When copper at the Σ7 (321)[-111] symmetric tilt grain boundary in fcc rhodium (substitutional at a Rh site 3.4 Å from the GB plane, one solute per 0.81 nm²) is calculated with r2SCAN (remark: this method missed its lab check), the dopant or impurity segregation energy, bulk Rh substitutional site as zero (negative if trapped) is -0.12 eV.